Simulation summary

Crystal  Space group  Case  Method  Result
ZrSn2O6  C2/m  -  r2SCAN meta-GGA  net spin moment 0.00 μB per atom
LaRhO3  Cmcm  temperature: 300, mass of: La, mass: 89.0  Boltzmann equation in PET-MAD, on a structure that the potential relaxed and DFT didn't, with La's mass set to 89  average κ_L at 300 K (MLIP, BTE, one element's mass modified) 18.54 W/m-K; maximum directional κ_lat at T = 300 K from the phonon BTE with an ML potential and an artificial mass for one element 24.44 W/m-K; smallest eigenvalue of κ_lat (MLIP, phonon BTE, T = 300 K, one element's mass altered) 13.11 W/m-K; κ_lat anisotropy (max/min) at 300 K from the phonon BTE using an ML potential, with mass substitution on one element 1.86; isotopically pure κ_lat at 300 K (orientational average, phonon BTE, machine-learned force field, mass substitution on one element) 18.56 W/m-K; mean frequency-normalised phonon broadening at 300 K from Boltzmann transport using an ML force field with one element's atomic mass artificially changed 0.99 %
Y3InTe6  I41/amd  -  r2SCAN meta-GGA  bulk modulus B 33 GPa
Al2WO6  P-31m  -  r2SCAN meta-GGA  bulk modulus B 270 GPa
La3Ga3Cr2O12  Ia-3d  -  r²SCAN+U  formation energy -2.90 eV per atom
Na3MgAs  P4/nmm  -  r2SCAN meta-GGA  bulk modulus B 15 GPa
AgSbO3  Pn-3  -  r2SCAN meta-GGA  crystal density 6.63 g/cm3; energy relative to competing phases 47 meV/atom; E_coh per atom 3.89 eV per atom
CsKHgGeTe4  C2/c  -  r²SCAN+rVV10  net spin moment 0.00 μB per atom
LiAlTe2  I-42d  gap: own, wavelength: 193, period: 100, width: 30, height: 150  Meep, on r²SCAN+rVV10  WGP extinction ratio at 193 nm 22.4 dB; TM transmittance of the wire-grid polarizer at 193 nm 30 %
CsTl3Sn4S6  P21  -  r2SCAN meta-GGA  shear modulus of elasticity 5 GPa; elastic modulus 15 GPa
SiTe2  I-42d  carriers: electrons  a thermal average over PBEsol's bands (fitted to HSE06's, with spin-orbit coupling)  conduction-band conductivity mass m*_σ based on HSE06 band energies 0.608 m_0
Y8O7  Fm-3m  -  r2SCAN meta-GGA  bulk modulus B 141 GPa